Y2Au3Si (Pmm2, No. 25) by GGA-PBEsol -> cell volume per atom 20.3 Å³ per atom
MgCdS2 (Pmmn) by GGA-PBEsol -> cell volume per atom 18.6 Å³ per atom
rutile VO2 (P42/mnm, No. 136) by PBEsol+SOC -> average DOS within approximately ±0.2 eV of the Fermi level 0.513 states/eV per atom, maximum spin magnetic moment on a single atom 1.028 μ_B, largest single-atom μ_orb (magnitude) 0.023 μ_B
YGa3Al2 (11-20) (P-3m1, No. 164), 9.0 Å thick by vdW-DF-C09 -> work function 3.76 eV
MgPt3Ga3 (10-11) (R-3, No. 148), 11.0 Å thick by GGA-PBEsol -> surface energy γ 1.40 J m-2
Ta2NbW3C6 (Cm, No. 8), hafnium dopant on a tungsten site (Hf_W) (site 2 of 3), 1 in every 6 substituted by MS-PBEl (remark: doubtful: it includes the strain energy of another functional's geometry) -> substitution energy E_sub 0.28 eV
SrS, (001) thin film, roughly 15 Å in thickness, outermost Sr sites occupied by Pb by HSEsol -> calculated energy gap 1.85 eV
BaSi2 (P6/mmm, No. 191), iron dopant on a silicon site (Fe_Si), 1 in every 24 substituted by r²SCAN+rVV10 -> substitution energy E_sub 0.00 eV
Al2SbBi (I-42d), (110) surface, 17.7 Å film by r2SCAN meta-GGA -> IP 4.76 eV
ferroelectric LiNbO3 (R3c), As substituting for Li, 1 in 8 by PBE0-1/3 (remark: doubtful: the moment doesn't fit the electron count, so bands are partly filled on this k-mesh) -> calculated maximum gap around the Fermi energy 3.449 eV, calculated gap between the highest occupied and lowest unoccupied levels 0.000 eV, total magnetization of the cell 0.750 μ_B, maximum spin magnetic moment on a single atom 0.171 μ_B; vs lab value: undoped LiNbO3 (R3c): optical gap 3.8 eV (single crystal, approximate, absorption edge at 330 nm)
Sc5Cu5O13 (P1) by HSE06 hybrid DFT -> maximum spin magnetic moment on a single atom 0.689 μ_B
Ca2Ir2O7 (I41/amd, No. 141), nitrogen dopant on an oxygen site (N_O) (next to 2 Ir), 1 in every 28 substituted by r²SCAN+D3(BJ)-ATM -> average DOS within approximately ±0.4 eV of the Fermi level 0.590 states/eV per atom